Calculated properties

Within HSE06, BeSiSe3 (space group P42/mnm) is found to have a calculated direct band gap of 2.87 eV.